Calculated properties

BN (F-43m), Be on B's site next to Be on B's site, charge -1, spin 1/2, about C2v symmetry, nucleus: N with 2 B at 1.49 Å and 2 Be at 1.69 to 1.70 Å, with the most spin by r²SCAN on HSE06 geometries -> e²Qq/h (¹⁴N) 1.58 MHz, net unpaired spin inside the atomic Voronoi polyhedron 0.323 electrons
wurtzite AlN (P63mc), Ge on Al's site next to Zn on Al's site, charge +1, spin 1/2, about C1 symmetry, nucleus: N with 3 Al at 1.85 to 1.89 Å and 1 Zn at 1.95 Å, 3.29 Å from the atom with the most spin by r²SCAN on HSE06 geometries -> e²Qq/h (¹⁴N) 1.14 MHz, net unpaired spin inside the atomic Voronoi polyhedron 0.075 electrons
wurtzite GaN (P63mc), B on Ga's site next to Li on Ga's site, charge -1, spin 1/2, about C1 symmetry, nucleus: N with 1 B at 1.61 Å and 2 Ga at 2.01 to 2.02 Å, with the most spin by r²SCAN on HSE06 geometries -> e²Qq/h (¹⁴N) 3.54 MHz, net unpaired spin inside the atomic Voronoi polyhedron 0.766 electrons
anatase TiO₂, Y–N defect pair (YTi–NO), charge +1, spin 1/2, about Cs symmetry, nucleus: N with 1 O at 1.34 Å, 2 Ti at 1.98 to 2.13 Å and 1 Y at 2.42 Å, part of the defect and with the most spin by PBEsol on HSE06 geometries (remark: the sign means little, as η is near 1) -> e²Qq/h (¹⁴N) -4.29 MHz
monoclinic HfO₂ (P2₁/c), N–Zr defect pair (Nᵢ–Zr_Hf), charge 0, spin 1/2, about C1 symmetry, nucleus: N with 1 O at 1.38 Å, 2 Hf at 2.18 to 2.21 Å and 1 Zr at 2.73 Å, part of the defect and with the most spin by r²SCAN on HSE06 geometries (remark: this charge is never the stable one) -> e²Qq/h (¹⁴N) -6.19 MHz, net unpaired spin inside the atomic Voronoi polyhedron 0.681 electrons